Simulation summary

Crystal; System; Theory; Remark; Result
clean monoclinic HfO2(-111); ordered monolayer of the phosphonic acid C2H7O3P (R-PO(OH)2 → RPO3H* + H*, R = ethyl, H* on a surface anion), 2.29 × 10¹⁴ molecules/cm², 1 per cell; r2SCAN+rVV10 on rev-vdW-DF2 geometries; "this kind of calculation missed its lab check; such changes were mostly too negative; protons moved, so the layer isn't quite the equation's product"; ΔΦ (vacuum level shift, no band bending) -1.37 eV
pristine (0001) facet of Ru; ordered monolayer of the sulfonic acid C18H38O3S (R-SO3H → RSO3* + ½ H2, R = octadecyl), 3.97 × 10¹⁴ molecules/cm², 1 per cell; r2SCAN+rVV10 on rev-vdW-DF2 geometries; "this kind of calculation missed its lab check; such changes were mostly too negative"; work function shift relative to the uncoated surface -2.90 eV
pristine (100) facet of Cu; ordered monolayer of the phosphonic acid C6H7O3P (R-PO(OH)2 → RPO3H* + ½ H2, R = phenyl), 3.94 × 10¹⁴ molecules/cm², 2 per cell; r2SCAN+rVV10 on rev-vdW-DF2 geometries; "this kind of calculation missed its lab check; such changes were mostly too negative"; work function shift relative to the uncoated surface -1.83 eV
pristine (111) facet of Au; ordered monolayer of the thiol C11H24S (R-SH → RS* + ½ H2, R = undecyl), 3.92 × 10¹⁴ molecules/cm², 2 per cell; r2SCAN+rVV10 on rev-vdW-DF2 geometries; "this kind of calculation missed its lab check; without the metal adatoms that real thiolates bind; such changes were mostly too negative; without the herringbone reconstruction"; work function shift relative to the uncoated surface -1.34 eV
pristine TiN(100); ordered monolayer of the thiol C11H24OS (R-SH → RS* + ½ H2, R = 11-hydroxyundecyl), 4.48 × 10¹⁴ molecules/cm², 2 per cell; rev-vdW-DF2; "this kind of calculation missed its lab check; such changes were mostly too negative"; work function shift relative to the uncoated surface 0.87 eV
α-quartz SiO2(0001) with 9.7 geminal silanols per nm²; ordered monolayer of the aminosilane C10H17NSi (O-H* + R-SiMe2(NMe2) → O-SiMe2R* + HNMe2, R = phenyl), 1.95 molecules per nm², 2 per cell; BEEF-vdW on rev-vdW-DF2 geometries; "this kind of calculation missed its lab check; such changes were mostly too negative"; ΔΦ (vacuum level shift, no band bending) -0.91 eV
clean monoclinic WO3(001); ordered monolayer of the carboxylic acid C11H5F17O2 (R-COOH → RCOO* + H*, R = 1H,1H,2H,2H-perfluorodecyl, H* on a surface anion), 3.69 × 10¹⁴ molecules/cm², 2 per cell; BEEF-vdW on rev-vdW-DF2 geometries; "this kind of calculation missed its lab check; such changes were mostly too negative; protons moved, so the layer isn't quite the equation's product"; ΔΦ (vacuum level shift, no band bending) -0.59 eV
pristine (111) facet of Ag; ordered monolayer of the phosphonic acid C12H27O3P (R-PO(OH)2 → RPO3H* + ½ H2, R = dodecyl), 3.97 × 10¹⁴ molecules/cm², 2 per cell; rev-vdW-DF2; "this kind of calculation missed its lab check; such changes were mostly too negative"; work function shift relative to the uncoated surface -0.60 eV